Calculations on rhombohedral In3Te2 in R-3m, no. 166 with r2SCAN yield a density of states within about 0.2 eV of the Fermi level of 0.304 states/eV per atom. Calculations on hexagonal Ni6In2SnSb in P-6m2, no. 187 with MS1 yield a density of states within about 0.2 eV of the Fermi level of 0.572 states/eV per atom. With r2SCAN, we obtain for orthorhombic TiV2C2 in Immm, no. 71 a density of states within about 0.2 eV of the Fermi level of 0.379 states/eV per atom. Calculations on the (11-20) surface of YTaN2 in P63/mmc (7.9 Å film) with r2SCAN yield a density of states within about 0.2 eV of the Fermi level of 0.265 states/eV per atom. Calculations on the (100) surface plane of monoclinic Ta2NbMo8 in C2/m, no. 12 (t_film = 7.8 Å) with r2SCAN yield a density of states within about 0.2 eV of the Fermi level of 0.996 states/eV per atom. With HSE06, we obtain for orthorhombic Sr3Cu2O5 in Immm, no. 71 a density of states within about 0.2 eV of the Fermi level of 0.156 states/eV per atom. With PBEsol, we obtain for the (100) surface plane of tetragonal SrPdSi3 in I4mm, no. 107 (t_film = 10.7 Å) (remark: doubtful) a density of states within about 0.2 eV of the Fermi level of 0.369 states/eV per atom. Calculations on the (11-20) surface plane of rhombohedral Sr2NiCu in R3m, no. 160 (t_film = 6.2 Å) with BEEF-vdW yield a density of states within about 0.2 eV of the Fermi level of 0.844 states/eV per atom. With PBEsol, we obtain for tetragonal NbFeNiGa in I-4m2, no. 119 a density of states within about 0.2 eV of the Fermi level of 0.535 states/eV per atom, a mean Fermi velocity of 1.868 10⁵ m/s, a shear modulus (Hill average) of 74.35 GPa, a Young's modulus (Hill average) of 200.1 GPa, an elastic constant C11 of 265.0 GPa and an elastic constant C12 of 203.5 GPa. Calculations on a two-dimensional structure of tetragonal HfTaSe in P4/nmm, no. 129 (1 monolayer) with rev-vdW-DF2 (remark: doubtful) yield a density of states within about 0.2 eV of the Fermi level of 0.664 states/eV per atom. Calculations on the (11-20) surface plane of rhombohedral Sc2SeS in R3m, no. 160 (t_film = 7.3 Å) with r2SCAN yield a density of states within about 0.2 eV of the Fermi level of 0.659 states/eV per atom. Calculations on the (11-20) surface plane of trigonal Ru3Ir2Ni in P3m1, no. 156 (t_film = 8.1 Å) with SOGGA yield a density of states within about 0.2 eV of the Fermi level of 1.472 states/eV per atom. With r2SCAN, we obtain for the (110) surface plane of cubic HfCu2In in Fm-3m, no. 225 (t_film = 8.9 Å) a density of states within about 0.2 eV of the Fermi level of 0.424 states/eV per atom. With HSE06, we obtain for the (11-20) surface plane of rhombohedral Cu4GaTe5 in R3m, no. 160 (t_film = 8.3 Å) a density of states within about 0.2 eV of the Fermi level of 0.343 states/eV per atom. With BEEF-vdW, we obtain for TaNb7 in I4/mmm a density of states within about 0.2 eV of the Fermi level of 1.558 states/eV per atom. Calculations on SrRhAs in P63/mmc with r2SCAN+SOC yield a density of states within about 0.2 eV of the Fermi level of 0.850 states/eV per atom. Calculations on the (100) surface plane of tetragonal YNbSi in P4/nmm, no. 129 (t_film = 9.9 Å) with HSE06 yield a density of states within about 0.2 eV of the Fermi level of 0.719 states/eV per atom. With HSE06, we obtain for the (100) surface plane of tetragonal HfMn2P2 in I4/mmm, no. 139 (t_film = 3.8 Å) a density of states within about 0.2 eV of the Fermi level of 0.469 states/eV per atom, a spin polarisation near the Fermi level of -38.11 % and a largest spin moment on one atom of 4.018 μB. With TASK, we obtain for the (010) surface plane of orthorhombic TiMo3 in Cmmm, no. 65 (t_film = 11.2 Å) a density of states within about 0.2 eV of the Fermi level of 0.904 states/eV per atom. With HSEsol, we obtain for tetragonal CoTi2Si2 in P4/mbm, no. 127 a density of states within about 0.2 eV of the Fermi level of 0.297 states/eV per atom. With r2SCAN, we obtain for a (001)-oriented film of LuSn2 (thickness: approx. 8 Å) a density of states within about 0.2 eV of the Fermi level of 0.453 states/eV per atom. With r2SCAN, we obtain for the (10-10) surface of Hf3PtAl3Ge2 in P-62m (5.9 Å film) a density of states within about 0.2 eV of the Fermi level of 0.559 states/eV per atom. With HSE06, we obtain for the (110) surface plane of tetragonal Sc5PdGa4 in P4/mmm, no. 123 (t_film = 9.4 Å) a density of states within about 0.2 eV of the Fermi level of 0.562 states/eV per atom. With HSE06, we obtain for the (110) surface plane of cubic ScZrPtPd in F-43m, no. 216 (t_film = 9.3 Å) a density of states within about 0.2 eV of the Fermi level of 0.637 states/eV per atom.